Nb2Pd [P4/nmm] by rev-vdW-DF2 => density of states within about 0.4 eV of the Fermi energy 0.836 states/eV per atom
Hf2Ti4In3 [C2/m], neutral antisite hafnium on the titanium sublattice (next to 1 Hf, 6 In and 5 Ti), 27-site supercell by DFT-PBEsol => density of states within about 0.4 eV of the Fermi energy 1.009 states/eV per atom
HfZr3Sb2P2 [P3m1] by DFT (r2SCAN) => density of states within about 0.4 eV of the Fermi energy 0.287 states/eV per atom
Ca3Sn [P6_3/m], neutral tin vacancy, 24-site supercell by hybrid DFT (HSE06) => density of states within about 0.4 eV of the Fermi energy 0.514 states/eV per atom